Computed values

With PBEsol on HSE06 geometries, we obtain for K on Ga's site in wurtzite GaN (P63mc) (charge -1, spin 1/2, about Cs symmetry, nucleus: Ga with 4 N at 1.93 to 1.94 Å, 1.94 Å from the atom with the most spin, mean of 2 alike) (remark: the isotropic part lacks core polarization) an isotropic ⁶⁹Ga hyperfine coupling a of -63.2 MHz and an axial ⁶⁹Ga hyperfine coupling b (A∥ = a + 2b) of -1.02 MHz.

Calculations on a Re substitutional on Ga in β-gallium sesquioxide (charge +1, spin 3/2, on the Ga site with 6 O at a mean 2.00 Å, about Cs symmetry, nucleus: Ga with 6 O at 1.91 to 2.14 Å, 3.15 Å from the atom with the most spin, mean of 2 alike) with r2SCAN on HSE06 geometries (remark: the isotropic part lacks core polarization; in a test radical the isotropic part was over 25% off the all-electron value) yield an isotropic ⁶⁹Ga hyperfine coupling a of 43.1 MHz and an axial ⁶⁹Ga hyperfine coupling b (A∥ = a + 2b) of 1.08 MHz.